Calculated properties

DFT (r2SCAN) predicts that a suspended 0.74 nm diameter [100]-oriented nanowire of NTa in Fm$\bar{3}$m (18-atom Ta$_9$N$_9$ repeat unit) (remark: this method missed its lab check on elements' work functions) has a work function of 3.49 eV. HISS gives an O vacancy defect (VO) in rhombohedral AlLaO$_3$ (net spin moment: 1 μB for charge +1, 0 μB for charge 0) (remark: such barriers missed their lab check, and real ones can be far lower) a classical capture barrier from the configuration-coordinate curves (electron capture at charge +1) of 0.07 eV and a Marcus capture barrier (electron capture at charge +1) of 0.05 eV. r2SCAN-D4//ωB97X-D3(BJ) predicts that the homogeneous gas-phase protolytic reaction between RuO(OH)F$_3$ and H$_2$O producing RuO(OH)$_2$F$_2$ and HF (remark: the same calculation in ωB97M-V missed its lab check on transition metals' reaction enthalpies) has a reaction enthalpy at 298 K of -26.4 kJ/mol. HSE06 on r2SCAN geometries predicts that interstitial H at the perfect screw dislocation in SiC in F-43m (Burgers vector 1/2⟨110⟩, line along ⟨110⟩, core structure: glide set, reconstructed with a double period, one defect per 12.3 Å of line) (remark: not checked against measurements) has a most stable charge state (at the core, Fermi level at mid-gap) of 1 e, a most stable charge state (in the bulk, Fermi level at mid-gap) of 1 e, a transition level above the bulk valence band (+1/0, at the core) of 1.63 eV, a transition level above the bulk valence band (0/-1, at the core) of 2.02 eV and a transition level above the bulk valence band (+1/-1, in the bulk) of 1.75 eV. DFT (PBEsol) gives a Ba atom occupying an In lattice site (BaIn) in cubic In$_2$O$_3$ (In site with S$_6$ symmetry, charge state -1) a distance from Ba to O (the 3 nearest O) of 2.49 Å and a distance from Ba to O (the 4th to 6th nearest O) of 2.59 Å. DD-PBE0 on HSE06 geometries gives a Sc–Ga defect pair (ScZr–GaZr) in monoclinic O$_2$Zr in P2$_1$/c (charge -1, spin 1/2, about C1 symmetry, nucleus: Sc with 7 O at 2.06 to 2.29 Å, part of the defect, 2.29 Å from the atom with the most spin) (remark: this charge is never the stable one) a net spin on the atom (in its Voronoi cell) of -0.008 electrons. HSE06 on r2SCAN geometries predicts that an O atom (of a hydroxyl; neighbours Zn at 1.96 Å (which has 4 O), Zn at 2.06 Å (4 O), In at 2.24 Å (5 O); H at 0.979 Å; 0.98 Å from the defect) at interstitial H (charge -1; as a hydroxyl; nearest metals Zn at 2.2 Å, In at 2.3 Å, In at 2.4 Å, In at 2.6 Å and Zn at 2.7 Å) in amorphous InZnO_x (In/Zn = 2/1) (remark: such values missed their lab check; a learned potential made the glass; it may ionize in a larger cell; metals trap two of the electrons, and in HSE06 such forms are almost never as stable as charge +1; includes a lasting rearrangement of the glass; the sign means little, as η is near 1) has a quadrupole coupling C_Q of ¹⁷O of 5.89 MHz and a field-gradient asymmetry η of 0.80. transition-state theory with Eckart tunneling on PW6B95-D3(BJ)//ωB97X-D3(BJ) predicts that the gas-phase ligand exchange NiCp(NO) + AlCl3 → NiCl(NO) + AlCpCl2 (remark: not checked against measurements; in ωB97M-V at 300 °C it's limited by the products' separation, so only an upper bound; spin-contaminated; one step's saddle wasn't found in DFT; overstated, as the saddle lies below the reactants) has a log10 of the rate constant in cm³ molecule⁻¹ s⁻¹ (100 °C, high-pressure limit) of -20.1, a log10 of the rate constant in cm³ molecule⁻¹ s⁻¹ (200 °C, high-pressure limit) of -17.6, a log10 of the rate constant in cm³ molecule⁻¹ s⁻¹ (300 °C, high-pressure limit) of -15.9 and a log10 of the rate constant in cm³ molecule⁻¹ s⁻¹ (400 °C, high-pressure limit) of -14.7. RPBE//rev-vdW-DF2 predicts that SiH$_3$Cl(ads) → SiH$_3$(ads) + Cl(ads) over EtCp-precovered (1.9 per nm²) Co/Si-terminated CoSi(100) (in-plane cell area 1.56 nm²) (remark: the clean surface's value is doubtful; the clean surface's cell may differ in width) has an energy of the transition state less that on the clean surface, both relative to the gas of 0.24 eV. HSE06-D3(BJ)//r2SCAN+rVV10 gives the reaction BCl3 → BCl2* + Cl* (dissociative adsorption) on bare monoclinic HfO2(-111) (1.31 nm² cell) (remark: r2SCAN+rVV10 missed its lab check on barriers) an activation barrier (from the adsorbed state) of 0.22 eV, a transition-state energy (relative to the separated reactants) of -2.88 eV and a reverse barrier of 0.11 eV. B2GP-PLYP-D3(BJ)//ωB97X-D3(BJ) predicts that the gas-phase ion-pair formation e⁻ + SiH3(NMe2) → SiH3⁻ + NMe2⁺ (rearranged) + e⁻ (remark: not checked against measurements) has a thermochemical threshold energy at 0 K of 8.28 eV. optB88-vdW//rev-vdW-DF2 predicts that Ru(PhEt)(chd) adsorbed on Ru(10-15) precovered with 1.2 PhEt per nm² (1.69 nm² cell, PhEt: ethylbenzene, chd: 1,3-cyclohexadiene) (remark: the same calculation in rev-vdW-DF2 missed its lab check on clean surfaces; an adsorbate's ring lies on the surface, and has nearly left its metal; a bond is so stretched that an adsorbate may be little more than its pieces; an adsorbed state may be short-lived) has a change in adsorption energy from the clean surface (positive if weaker) of 0.17 eV. HSE06 on r2SCAN geometries gives an O atom (bonded to 4 Ga at 1.85 to 2.13 Å) (the higher in coupling of 2 such) in amorphous GaZnO_x (Ga/Zn = 5/1) (quenched structure 8, no defects) (remark: such values missed their lab check; a learned potential made the glass) a quadrupole coupling C_Q of ¹⁷O of 2.35 MHz. r2SCAN+rVV10 predicts that one He atom in amorphous phase of WO$_3$ (closest guest–host pair He···O at 3.43 Å, in one cell's bottleneck centred 3.44 Å from the nearest atom of the glass without the guest) (remark: a learned potential made the glass; its cells are open ones, with large voids; the top is approximate, as no saddle converged) has a length of the hop over the barrier of 1.0 Å, a largest net move of an atom of the glass in the hop over the barrier of 0.0 Å, a barrier of that single hop from its shallower side (at coarser settings) of 0.00 eV and a barrier of that single hop from its deeper side (at coarser settings) of 0.00 eV. r2SCAN on r2SCAN+rVV10 geometries gives the reaction Si-CH3 + CH3OH → Si-OCH3 + CH4 of one molecule with one Si-CH3 bond in organosilicate glass (SiCOH) with CH3/Si = 1 (Si$_{22}$C$_{22}$O$_{33}$H$_{66}$ model) (for one representative 1.84 Å Si–C bond, attacked Si coordinated by 3 O and 1 C, leaving C by 3 H and 1 Si, at 110°, 111° and 113° to the breaking bond) (remark: not checked against measurements; the glass is a bond-switching model) an energy of the molecule beside the bond before it reacts (relative to the free gas and the empty glass) of 0.08 eV. HSE06 ΔSCF on r2SCAN geometries gives an O atom (neighbours Zn at 1.90 Å (which has 4 O), In at 2.09 Å (3 O), In at 2.19 Å (6 O); 3.41 Å from the defect) at an O vacancy with one H 3.6 Å away (charge -1; as H on metal; the missing O was bonded to 3 In; the metals nearest to the vacant site are Ga at 1.7 Å, In at 1.7 Å, In at 2.3 Å, In at 3.1 Å and In at 3.1 Å) in amorphous In-Ga-Zn-O (In:Ga:Zn = 3:1:1) (remark: not checked against measurements; a learned potential made the glass; it may ionize in a larger cell; metals trap two of the electrons, and in HSE06 such forms are almost never as stable as charge +1; without the cell's charged background, about 0.2 eV higher per unit of positive charge) a core-level O 1s binding-energy shift (relative to its element's mean in the defect-free film) of -0.82 eV.